Calculated properties

At the DFT (PBEsol) level, a (110) surface slab of LiCl (lithium chloride) (about 12 Å thick, with Na for the outermost Li) shows an ionization potential (IP) of 5.12 eV.
At the r2SCAN+D3(BJ) level, a two-dimensional crystal of Hf2S2Se4Ti (C2/m, monoclinic) (2 layers) shows an ionization potential (IP) of 5.85 eV.
At the DFT (PBEsol) level, the (010) surface plane of AlGaN2 (Cm, monoclinic) (4.7 Å film) shows an ionization potential (IP) of 5.53 eV.
According to HSE06 hybrid DFT, the (11-20) surface plane of ErLiS2 (R-3m, rhombohedral) (3.9 Å film) (remark: doubtful: this k-mesh is coarse for a metal) has an ionization potential (IP) of 6.18 eV.
At the HSE06 hybrid DFT level, the (110) surface plane of LuS3Y (Cmcm, orthorhombic) (10.7 Å film) shows an ionization potential (IP) of 5.86 eV.
According to WC, the (100) surface plane of Hg5S3Se2 (C2, monoclinic) (18.9 Å film) has an ionization potential (IP) of 5.59 eV.
According to HISS+SOC, the (010) surface plane of Cu2GeHgS3Te (Cm, monoclinic) (7.9 Å film) has an ionization potential (IP) of 6.47 eV.
According to r2SCAN meta-GGA, the (010) surface plane of Hg2Se3Te2Zn3 (Cm, monoclinic) (6.3 Å film) has an ionization potential (IP) of 5.55 eV.
At the DFT (PBEsol) level, the (101) surface plane of At4Au2Zn (I-42m, tetragonal) (11.4 Å film) shows an ionization potential (IP) of 5.13 eV.
According to HSE06 hybrid DFT, a sheet of SnAt2 (P63mc) (3 layers) has an ionization potential (IP) of 5.62 eV.
According to PBEsol+SOC, the (11-20) surface plane of Mg2STe (R3m, rhombohedral) (6.4 Å film) has an ionization potential (IP) of 5.49 eV.
According to r2SCAN meta-GGA, the (11-20) surface plane of Pb4Se4SnTe (R-3m, rhombohedral) (4.3 Å film) has an ionization potential (IP) of 4.83 eV.
According to MS-B86bl, the (010) surface plane of Ag2GeHgSSe3 (Cm, monoclinic) (4.1 Å film) has an ionization potential (IP) of 5.78 eV.
At the rVV10 level, a two-dimensional crystal of InSbSe (Pm, monoclinic) (4 layers) (remark: doubtful) shows an ionization potential (IP) of 3.88 eV.
At the HSE06 hybrid DFT level, the (010) surface plane of HO2Tb (P21/m, monoclinic) (3.6 Å film) shows an ionization potential (IP) of 4.96 eV.
According to r2SCAN+D3(BJ), the (100) surface plane of AsCuIn2S2 (I-4m2, tetragonal) (4.1 Å film) has an ionization potential (IP) of 5.16 eV.
At the rVV10 level, a two-dimensional crystal of Br6SrTh (Pmma, orthorhombic) (2 layers) shows an ionization potential (IP) of 6.73 eV.
According to vdW-DF2, the (001) surface of BaZnCl4 (Pbcn) (6.8 Å film) has an ionization potential (IP) of 8.14 eV.
According to r2SCAN meta-GGA, the (110) surface plane of AlCl6Fr2K (Fm-3m, cubic) (7.5 Å film) has an ionization potential (IP) of 6.47 eV.
According to r2SCAN+rVV10, a two-dimensional crystal of BrFSn (P21/m, monoclinic) (1 layer) (remark: doubtful: the cells may differ in a second way, such as a distortion that only some of them made, so their differences needn't come from the stated change) has an ionization potential (IP) of 6.14 eV.
According to DFT (PBEsol), the (100) surface of BaI4 (P-1) (11.5 Å film) has an ionization potential (IP) of 5.88 eV.
At the WC level, the (100) surface plane of AgCs3F4 (Immm, orthorhombic) (10.1 Å film) shows an ionization potential (IP) of 2.85 eV.
At the r2SCAN meta-GGA level, a two-dimensional crystal of BrCaO (C2/m, monoclinic) (2 layers) shows an ionization potential (IP) of 7.81 eV.
According to HSE06 hybrid DFT, the (010) surface of Mg3S2Se (Immm) (7.9 Å film) has an ionization potential (IP) of 5.54 eV.
At the HSE06 hybrid DFT level, the (001) surface plane of GaGe2Na5 (P21/m, monoclinic) (8.1 Å film) shows an ionization potential (IP) of 2.78 eV.
At the DFT (PBEsol) level, Ge substituting for Sn in a sheet of SnPtO4 (16.7% Ge) shows an ionization potential (IP) of 7.33 eV.
According to HISS+SOC, the (010) surface of HgGeSe (P21/m) (5.9 Å film) has an ionization potential (IP) of 5.00 eV.
At the DFT (PBEsol) level, the (101) surface of Cs2SeF4Cl2 (I4/m) (17.4 Å film) shows an ionization potential (IP) of 6.04 eV.
At the DFT-LDA level, the (010) surface of In3P2As (Cc) (6.3 Å film) shows an ionization potential (IP) of 5.29 eV.
At the HSE06 hybrid DFT level, a sheet of InS shows an ionization potential (IP) of 6.82 eV.
According to r2SCAN+D3(BJ)-ATM, the (11-20) surface of MgBiO3 (R-3) (5.6 Å film) has an ionization potential (IP) of 6.63 eV.
At the TASK level, a two-dimensional crystal of PdCl2 (palladium chloride) shows an ionization potential (IP) of 6.71 eV.